First-principles data

HSE06 hybrid DFT gives tetragonal Cs5AuSe2 [I4/mcm, tetragonal] a computed least direct gap of 1.65 eV and a computed band gap with spin-orbit coupling of 1.53 eV. r2SCAN, against HSE06's band edges gives Mn on Sn's site in alpha-PbO2-type SnO2 [Pbcn] a defect's donor level, below the conduction-band bottom of 2.16 eV and a depth of Mn's deepest level of 0.98 eV. r2SCAN meta-GGA predicts that triclinic NbMo6S8 [P1, triclinic] has a density of 5.45 g/cm³, an energy above competing phases of 22 meV/atom and a cohesive energy of 5.09 eV/atom. When BaSe (B1, Fm-3m) is measured, the density is 5.02 g/cm³. When BaSe (Fm-3m) is measured, the cohesive energy is 800 kJ/mol (heats of formation). r2SCAN+rVV10 gives cubic barium monoselenide [Pm-3m, cubic] a density of 5.82 g/cm³ and a cohesive energy of 4.70 eV/atom. r2SCAN+U gives triclinic NaY8Mn7O24 [P-1, triclinic] an energy of formation of -3.01 eV per atom. r2SCAN meta-GGA predicts that the (010) surface of LaY3Hf2Ta2N10 [Pm] has a surface energy of 1.29 J/m². r2SCAN meta-GGA predicts that rhombohedral KAl7Si2F30 [R-3m, rhombohedral] has a volume of 14.9 Å³ per atom. r2SCAN meta-GGA gives cubic HfCoSn [F-43m, cubic] a density of 10.38 g/cm³, an energy above competing phases of 38 meV/atom, a cohesive energy of 5.14 eV/atom and a states at Fermi level of 1.24 per eV per atom. r2SCAN+rVV10 gives K2GeTeS2 [C2/m] a volume of 30.6 Å³ per atom. HSE06 hybrid DFT gives triclinic HgC8F15 [P-1, triclinic] a computed band gap of 5.30 eV. HSE06+D3 gives Ca3Cd7(OH)10Cl10 [P21/m] a net moment of 0.00 μB per atom. r2SCAN meta-GGA gives cubic MgZnO2 [Fd-3m, cubic] a bulk modulus of 179 GPa. r2SCAN meta-GGA gives the (103) surface of AgCd3Te4 [I-42m] (slab: large) an adsorption energy of H by r2SCAN of 0.09 eV, an adsorption energy of OOH by r2SCAN of 4.09 eV and an adsorption energy of H less that of OOH by r2SCAN of -4.00 eV. r2SCAN meta-GGA gives tetragonal Ir3O7 [P4_2/mnm, tetragonal] a bulk modulus of 219 GPa. r2SCAN meta-GGA gives Cs2Mg2RhSb3O12 [P-1] a bulk modulus of 76 GPa. HSE06 hybrid DFT predicts that tetragonal HfGe2Si [I-42d, tetragonal] has a volume of 18.2 Å³ per atom. r2SCAN meta-GGA predicts that rhombohedral TlIn5Zr2(BO3)8 [R-3, rhombohedral] has an energy of formation of -2.49 eV per atom. r2SCAN meta-GGA predicts that orthorhombic TiSi2O6 [Pbcn, orthorhombic] has a volume of 11.5 Å³ per atom. r2SCAN meta-GGA predicts that monoclinic Na2CrO3 [Cc, monoclinic] has a volume of 12.8 Å³ per atom. HSE06 hybrid DFT gives tetragonal Bi2OSe2 [P4/nmm, tetragonal] a computed band gap of 1.11 eV. r2SCAN+rVV10 predicts that tetragonal Cu2HgSnTe4 [I-42m, tetragonal] has a net moment of 0.00 μB per atom. band alignment in G0W0 (on r2SCAN's bands) gives the (001) surface of Cs2LiMgAsSe [C2/m] an ionisation energy by G0W0 of 2.50 eV and an electron affinity by G0W0 at the most stable face of -0.33 eV. r2SCAN meta-GGA gives monoclinic LiAgScInO4(101) surface [P2_1/m, monoclinic] a surface energy of 0.82 J/m². r2SCAN meta-GGA predicts that monoclinic Y3RuSi3 [C2/m, monoclinic] (remark: the magnetic order is undecided) has a largest atomic moment of 0.09 μB, a magnetisation of 0.04 T, a size of the spin polarisation at Fermi level of 42 % and a lead of parallel spins over the best other order of 2 meV per magnetic atom.